Simulation summary

| compound | space group | case | theory | remark | result |
|---|---|---|---|---|---|
| monoclinic TaBiBa2O6 | - | Ge replacing Ta, 1 in 4 | N12 | doubtful | net spin moment of the cell 0.917 μB |
| Ti3Sc | #194 | neutral native Ti interstitial, 24-atom cell | PBEsol | - | density of states within about 0.4 eV of the Fermi level 1.243 states/eV per atom |